With r2SCAN meta-GGA, we obtain for the bcc Mo Σ19 (116)[11̄0] symmetric tilt grain boundary containing Pt (solute swapped for a Mo atom 0.9 Å from the plane of the boundary, one per 0.61 nm² of boundary area) (remark: this method missed its lab check) a segregation energy from a substitutional site in bulk Mo (negative if bound) of -1.27 eV.